Simulation summary

r²SCAN+rVV10 gives the reaction AlMe2(OiPr) → AlMe(OiPr)* + Me* (AlMe2(OiPr) = isopropoxodimethylaluminium) at a full inhibitor layer of acetic acid (bound by AcOH → C2H3O2* + ½ H2; 7.6 per nm²) on bare Ru(0001) slab (lateral cell area: 1.57 nm²) (remark: not checked against measurements; from a constrained structure, not a true saddle) an apparent barrier (transition state vs. separated reactants) of 3.29 eV and an activation barrier from the adsorbed state of 4.38 eV.
optB88-vdW//r²SCAN+rVV10 gives the reaction HfCp(NMe2)3 → Hf(C5H5)(NMe2)2* + NMe2* (HfCp(NMe2)3 = (cyclopentadienyl)tris(dimethylamido)hafnium) at a full inhibitor layer of hexafluoroacetylacetone (enol) (bound by Hhfac → C5HO2F6* + ½ H2; 2.7 per nm²) on bare Cu(111) slab (lateral cell area: 1.48 nm²) (remark: not checked against measurements; from a constrained structure, not a true saddle; the inhibitors move aside, over an unknown barrier) an apparent barrier (transition state vs. separated reactants) of 1.87 eV, an activation barrier from the adsorbed state of 2.72 eV and a shift of the transition-state energy by the inhibitor, inhibited less uninhibited surface, each at its best site of 2.27 eV.
rev-vdW-DF2//r²SCAN+rVV10 predicts that the reaction MoO2Br2 → MoOBr2* + O* on bare C54-TiSi2(001) (1.57 nm² cell) (remark: r2SCAN+rVV10 missed its lab check on barriers; a higher saddle may lie on the way; its electronic state is in doubt; other bonds change too; the slab has a lower form) has an apparent barrier (transition state vs. separated reactants) of -5.12 eV.
rev-vdW-DF2 on r²SCAN+rVV10 geometries predicts that the reaction S-S + HF → S-F + H-S of one molecule with one S-S bond in GeS$_2$ in the amorphous state (at one 2.05 Å bond picked for a low transition state and as typical, with the attacked S bonded to 1 S and 1 Ge, and the leaving S to 1 S and 1 Ge at an angle of 100° to the bond) (remark: barely checked against measurements; a learned potential made the glass; other bonds change too; probably about 0.2 eV too low, to judge by coupled cluster on molecules; the highest of 2 saddles; a higher saddle may lie on the way) has a ΔE‡ (relative to the separated gas molecule and glass) of 1.81 eV and a reaction barrier measured from the molecule's most stable state beside the bond of 2.13 eV.
r²SCAN+rVV10 predicts that the reaction MoCl5 → MoCl4* + Cl* at a full inhibitor layer of butanethiol (bound by BuSH → C4H9S* + ½ H2; 5.9 per nm²) on bare Mo(110) (1.54 nm² cell) (remark: not checked against measurements; the inhibitors move aside, over an unknown barrier; the top may be a constrained point on the way into the layer) has an apparent barrier (transition state vs. separated reactants) of -0.13 eV.
rev-vdW-DF2//r²SCAN+rVV10 predicts that the reaction hexyne → C6H10* (in which the surface's Si-N bond parts; hexyne = 3-hexyne) on non-crystalline Si$_3$N$_4$ with 4.3 surface NH$_2$ and 4.3 surface NH per square nanometer (lateral cell area: 1.16 nm²) (remark: r2SCAN+rVV10 missed its lab check on barriers; its edge-sharing tetrahedra may be unusually reactive; one patch of a glass that a learned potential made; the reference surface relaxed to a lower form; the slab has a lower form; the surface rearranged as it relaxed) has an apparent barrier (transition state vs. separated reactants) of 1.18 eV.
r²SCAN+rVV10 predicts that the reaction [C2H5S]* + Hf(NMe2)4 → NMe2* + [C2H5S]Hf(NMe2)3 (Hf(NMe2)4 = tetrakis(dimethylamido)hafnium) at a full inhibitor layer of ethanethiol (bound by EtSH → C2H5S* + ½ H2; 6.1 per nm²), less one molecule per cell, on bare W(110) slab (lateral cell area: 1.48 nm²) (remark: not checked against measurements; from a constrained structure, not a true saddle) has an apparent barrier (transition state vs. separated reactants) of 1.32 eV and an activation barrier from the adsorbed state of 2.02 eV.
PBE0-D3(BJ) on r²SCAN+rVV10 geometries predicts that the reaction Si-N + HF → Si-F + H-N of one molecule with one Si-N bond in hydrogenated amorphous silicon carbonitride (SiCN:H) with 21% H (modelled as Si46N32C26H28) (at one 1.73 Å bond picked as typical, with the attacked Si bonded to 2 N and 2 C, and the leaving N to 3 Si at angles of 121° and 122° to the bond) (remark: barely checked against measurements; the glass is a bond-switching model; this glass's gap and easiest reactions may be those of defects; probably about 0.2 eV too low, to judge by coupled cluster on molecules; the highest of 2 saddles; the attacked bond doesn't fully break) has a ΔE‡ (relative to the separated gas molecule and glass) of 1.19 eV and a reaction barrier measured from the molecule's most stable state beside the bond of 1.49 eV.
rev-vdW-DF2//r²SCAN+rVV10 gives the reaction Ru(tmm)(CO)3 → Ru(tmm)(CO)2* + CO (Ru(tmm)(CO)3 = tricarbonyl(trimethylenemethane)ruthenium) at a full inhibitor layer of acetic acid (bound by AcOH + OH* → C2H3O2* + H2O; 3.4 per nm²) on OH-terminated amorphous SiO$_2$ (4.1 OH nm⁻²) (lateral cell area: 1.45 nm²) (remark: not checked against measurements; from a constrained structure, not a true saddle; one patch of a glass that a learned potential made; the constraint may raise the top; the slab has a lower form) an apparent barrier (transition state vs. separated reactants) of 1.66 eV, an activation barrier from the adsorbed state of 2.19 eV and a shift of the transition-state energy by the inhibitor, inhibited less uninhibited surface, each at its best site of 0.57 eV.
optB88-vdW//r²SCAN+rVV10 predicts that the reaction [C2H5S]* + MoCl5 → Cl* + [C2H5S]MoCl4 at a full inhibitor layer of ethanethiol (bound by EtSH + OH* → C2H5S* + H2O; 4.5 per nm²) on OH-terminated amorphous Al$_2$O$_3$ (7.2 OH nm⁻²) (lateral cell area: 1.11 nm²) (remark: not checked against measurements; from a constrained structure, not a true saddle; one patch of a glass that a learned potential made; the slab has a lower form) has an apparent barrier (transition state vs. separated reactants) of -0.94 eV and an activation barrier from the adsorbed state of 0.33 eV.
r²SCAN on r²SCAN+rVV10 geometries gives the reaction Si-N + HF → Si-F + H-N of one molecule with one Si-N bond in SiBCN (amorphous, 8 at% H, model formula Si$_{28}$B$_{24}$N$_{54}$C$_8$H$_{10}$) (averaged over 2 representative bonds) (remark: barely checked against measurements; the glass is a bond-switching model; this glass's gap and easiest reactions may be those of defects; probably about 0.2 eV too low, to judge by coupled cluster on molecules; many such bonds gave no path; the molecule may have easier ways to react; at some sites the attacked bond doesn't fully break) a ΔE‡ (relative to the separated gas molecule and glass) of 1.00 eV and a reaction barrier measured from the molecule's most stable state beside the bond of 1.03 eV.
rev-vdW-DF2 on r²SCAN+rVV10 geometries predicts that the reaction Si-C + HCl → Si-Cl + H-C of one molecule with one Si-C bond in hydrogenated a-SiCN containing 39 atom % H (Si$_{36}$N$_{22}$C$_{28}$H$_{54}$ supercell) (averaged over 2 representative bonds) (remark: barely checked against measurements; the glass is a bond-switching model; probably about 0.2 eV too low, to judge by coupled cluster on molecules; many such bonds gave no path; the molecule may have easier ways to react) has a ΔE‡ (relative to the separated gas molecule and glass) of 1.88 eV and a reaction barrier measured from the molecule's most stable state beside the bond of 2.14 eV.